a free-standing (100) film of 6 cation layers cut from antipolar orthorhombic (Pbca) ZrO2, indexed on a 10.1 × 5.3 × 5.1 Å cell, with 2 HCl taken up on each face per 27 Å² cell / one-shot HSE06 on r2SCAN+rVV10 orbitals and geometries (remark: not checked against measurements; sensitive to the arrangement of H; the k-mesh can miss a band edge) / energy from the valence band maximum to the vacuum level (average of both surfaces): 8.71 eV / electron affinity referenced to the mean vacuum level of the two surfaces: 3.95 eV / calculated E_gap (counting any surface states): 4.76 eV
a free-standing (010) film of 2 cation layers cut from non-polar orthorhombic (Pbcn) HfO2, indexed on a 4.9 × 5.7 × 5.2 Å cell, bare / one-shot HSE06 on r2SCAN+rVV10 orbitals and geometries (remark: this method missed its lab check; the k-mesh can miss a band edge) / ionisation potential from the bulk valence band maximum averaged over the two faces: 8.62 eV
unsupported 8-cation-layer (011) slab cleaved from ferroelectric o-Hf0.5Zr0.5O2 (Pca21), polar axis c, Hf and Zr in alternate planes, with 1 × (O²⁻ added on the positive face and O²⁻ taken off on the negative face) per 37 Å² cell / HSE06 on r2SCAN+rVV10 geometries (remark: this method missed its lab check; it may have no barrier to the lower form; only metastable; the k-mesh can miss a band edge) / ionization energy (IE) from the bulk VBM at the face with positive polarization charge: 7.95 eV / depth of the bulk valence band maximum below the vacuum level of the negative polar face: 6.35 eV